Computed values

r2SCAN gives InSiO₃(101̄1) surface (P3̄1m, No. 162) (O termination above O and In) an outer atoms move out from slab middle (O) of 0.01 Å.
r2SCAN with HSE06 band edges gives a N self-interstitial in Al₂C₃N₆ (R3̄c, No. 167) a unpaired electrons (charge +1) of 0.00, a unpaired electrons (charge 0) of 1, a unpaired electrons (charge -1) of 0.00 and a unpaired electrons (charge -3) of 0.00.
r2SCAN+rVV10 with HSE06 band edges predicts that S vacancy in Zn5Te4S (Imm2) has a zero phonon line (hole capture at charge +1) of 1.02 eV, a relaxation energy (hole capture at charge +1) of 1.10 eV, a mean phonon energy (hole capture at charge +1) of 10 meV, a lower bound on the Huang Rhys factor (hole capture at charge +1) of 112.1 and a classical barrier to nonradiative capture (hole capture at charge +1) of 0.00 eV.
r2SCAN+rVV10 predicts that the (001) surface of Y5Bi4Se (I4/m) (ending in Y5Bi4Se over Y5Bi4Se) has a surface energy of 0.6 J/m².